Calculated properties

| formula | space group | case | theory | remark | electron band mass [m₀] |
|---|---|---|---|---|---|
| In2AlP2As | P3m1, No. 156 | - | PBE | - | 0.07 |
| ScAlN2 | C2/m, No. 12 | - | PBE | - | 0.37 |
| KInP2S7 | C2, No. 5 | - | RPBE+D3 | doubtful | 1.48 |
| sulvanite Cu3VS4 | P-43m | - | WC | - | 1.65 |
| PbMgSSe | Pmm2, No. 25 | - | GLLB-SC | - | 0.49 |
| In3GaO6 | R3, No. 146 | - | PBE | - | 0.15 |
| KScSn2O6 | Amm2 | - | mBJ | - | 0.31 |
| GaAl6P7 | R3m, No. 160 | - | PBEsol | - | 0.33 |
| Na3SbO4 (sodium orthoantimonate) | I-43m, No. 217 | - | r2SCAN | - | 0.42 |
| InGaO3 | Cm, No. 8 | uniaxially strained by +1.6% along [001], zero transverse strain | PBEsol | - | 0.17 |
| InGa5N6 | P3m1, No. 156 | (0001) biaxial strain, ε_∥ = +3%, ε_⊥ = 0 | r2SCAN | - | 0.13 |
| Ga3Al3AsP5 | P1, No. 1 | 1 GPa | GLLB-SC | - | 0.36 |
| SnPtS4 | - | sheet | PBEsol | - | 0.50 |
| LiInPI | R3m, No. 160 | 2 GPa | PBE+D3(BJ) | - | 0.37 |
| NaLiIn2Se4 | C222_1, No. 20 | - | PBEsol | - | 0.23 |
| ZrSnHf2Si2O12 | C2 | -3% uniaxial strain along [010], other dimensions held | LDA | - | 0.84 |